Computed values

| compound | space group | case | functional | remark | result |
|---|---|---|---|---|---|
| tetragonal perovskite BaTiO3 | - | Cu incorporated on the Ti sublattice (Cu_{Ti}) | HSE06 | the perfect host is probably unstable at 0 K | shortest Cu–O bond length, q = +1 1.91 angstrom; displacement of Cu from the lattice site in charge state +1 0.46 angstrom |
| amorphous-phase Ni36Al24O40 | - | melt-quenched, begun with parallel moments | PBEsol | its elements have begun to separate, so it may depend on the cell's size; one sample has a void; a learned potential made the glass | typical nearest-neighbour Al–Al separation 2.82 angstrom; typical separation between each Al atom and its closest Ni atom 3.06 angstrom; typical separation between each Al atom and its closest O atom 1.75 angstrom; typical nearest-neighbour Ni–Ni separation 2.32 angstrom; typical separation between each Ni atom and its closest O atom 1.98 angstrom; typical nearest-neighbour O–O separation 2.56 angstrom |
| MgCp2 adsorbed on α-cristobalite SiO2(101) with 4.9 F per nm² | - | coverage 0.61 per nm², intact | rev-vdW-DF2//r2SCAN+rVV10 | not checked against measurements | E_slab+ads − E_slab − E_ads,free -0.37 eV |
| Al-site Ru at the commensurate Al3Sc(111)/TiN(111) heterointerface, Ti-terminated on the TiN side | - | substituting for Al 3.6 Å from the interface plane, one solute atom per 0.87 nm², matched at 1:4 surface cells, rotated by 0°, TiN strained by -3.4% and -3.4% | r2SCAN | not checked against measurements; an idealized interface, with no sites tried inside the TiN | segregation energy relative to a substitutional site in bulk Al3Sc (negative = favorable segregation) 0.27 eV |
| monoclinic HfO2 | P21/c | Nb incorporated on the Hf sublattice adjacent to Al incorporated on the Hf sublattice (Nb_{Hf}–Al_{Hf}), charge +1, spin 1/2, about C1 symmetry, nucleus: O with 3 Hf at 2.03 to 2.16 Å, 2.94 Å from the atom with the most spin | r2SCAN on HSE06 geometries | a lower, rearranged state exists; in a test radical the isotropic part was over 25% off the all-electron value | a_iso(¹⁷O) -4.88 MHz; anisotropic ¹⁷O hyperfine coupling constant b (A∥ = a + 2b) -5.16 MHz |
| unmodified NiAl (110) surface | - | ordered monolayer of the phosphonic acid C8H19O3P (R-PO(OH)2 → RPO3* + H2, R = octyl), 3.46 molecules per nm², 2 per cell | rev-vdW-DF2 | this kind of calculation missed its lab check; the molecules pull a cation off the surface, and may etch it | height of the monolayer's topmost atom above that of the uncoated surface, excluding hydrogen atoms 9.8 angstrom |
| the reaction AlH(CH3)2* → Al(CH3)2* + H* on Al-terminated Al3Ta(110) precovered with 7.2 Br per nm² | - | 1.4 nm² cell | RPBE//rev-vdW-DF2 | the layer has a lower arrangement that the search missed; the barrier may be too high, as the path starts above the reactants' lowest state; the saddle has no imaginary mode on a rigid slab; the surface itself rearranges; counts from the reactant's rearranged layer; the top may be too high, as its layer is in a higher form than the reactant's; may include a further rebuilding of the surface; any barrier to entering the layer is left out | energy of the activated complex relative to the reactant in the gas phase 1.18 eV |
| β-Si3N4(0001) with 6.0 OH and 6.0 NH per nm² | - | etch step (*N)2(*NH)Si(OH) + HF(g) + H2O(g) → (*N)(*NH)SiF(OH) + *NH + H2O(g) (HF breaking the Si-N back bond (to *N), with H2O as the proton's relay), 1.50 nm² cell | HSE06-D3(BJ)//r2SCAN+rVV10 | not checked against measurements; a better way to the gas may need less; the surface is metastable, as it has a lower form | desorption energy of the gas-phase product 0.50 eV |
| the aqueous cleavage of the Y-O bond of Y(OH)F(H2O)-OY(OH)2(H2O) (a cluster model of Y2O3) by HCl | - | 3 further explicit waters, etchant at 1 mol/L, its parts already together, an alternative to the lowest path found, a path on which the metal first binds the new group | ωB97M-V/C-PCM//B3LYP-D4 | this method missed its lab check; the metal has fewer neighbors than in many solids, so may react far more easily than its film; the metal may hold too few waters; ωB97M-V's barriers on metals are below measured ones; forms with a further bridge, which can be much lower, were left out | activation free energy at 25 °C (largest rise from the reactants or any earlier minimum) 94.7 kJ mol⁻¹ |
| the reaction HN(CH3)2* → N(CH3)2* + H* on Al/Cu-terminated η2-CuAl(001) (axes b < c < a) | - | - | optB88-vdW//rev-vdW-DF2 | the same calculation in rev-vdW-DF2 missed its lab check | barrier height from the adsorbed reactant to the transition state 0.92 eV; energy of the activated complex relative to the reactant in the gas phase -0.54 eV |
| GaP | - | Ag incorporated on the Ga sublattice (Ag_{Ga}), net spin 3 μB at charge +1 and 2 μB at charge 0 | r2SCAN | the spin is unsure; a lower electronic state was found; one charge would lose its carrier to a band; such values missed their lab check | PL band width W(0 K) for electron capture by the +1 state 0.12 eV |
| Ru(10-10) surface carrying 13.1 adsorbed bromine atoms per nm², with no termination before adsorption | - | 0.92 nm² cell | r2SCAN+rVV10 | a rebuilt layer, which a real surface needn't reach; r2SCAN+rVV10's magnetism here may be an artefact | mean net Bader charge before modification, lifted surface Ru atoms bonded to 6 added Br atoms -0.04 e; mean net Bader charge after modification, lifted surface Ru atoms bonded to 6 added Br atoms 1.01 e |
| an O vacancy with added NH near the interface of amorphous Al2O3 on amorphous SiO2 | - | 1.2 Å into the amorphous Al2O3 from interface 1 | r2SCAN | one site in one model; shallow levels aren't counted; the passivant doesn't stay bonded at the defect; a charge that is stable in HSE06 wasn't tried in r2SCAN | q(EF = E_VBM), a-Al2O3 2 e; stable charge q with the Fermi energy at the amorphous Al2O3 conduction-band edge 0.00 e |
| AlP | F-43m | in tension along [111], other stresses relaxed | PBEsol | - | tensile Cauchy stress σ at a strain of 1% 1.46 GPa; tensile Cauchy stress σ at a strain of 2.5% 3.62 GPa; tensile Cauchy stress σ at a strain of 5% 7.11 GPa; tensile Cauchy stress σ at a strain of 7.5% 10.4 GPa; tensile Cauchy stress σ at a strain of 10% 13.2 GPa; tensile Cauchy stress σ at a strain of 12.5% 15.5 GPa |
| initially bare Si0.5Ge0.5(100), with buckled dimers (p(2×2)), after adsorbing 19.6 O per nm² | - | 1.23 nm² cell | r2SCAN+rVV10 | a rebuilt layer, which a real surface needn't reach; one random arrangement of the alloy | number of back bonds broken in the simulation cell 24 |
| Ti on Ru's site in amorphous Ru50Ti50 | - | mean over sites | PBEsol on r2SCAN geometries | the same calculation in r2SCAN missed its lab check; a learned potential made the glass; only 2 sites gave a value; sites were chosen for an easy hop of the host's atom | vacancy-hop activation energy relative to Ru self-diffusion (migration barrier difference minus binding energy) 0.21 eV |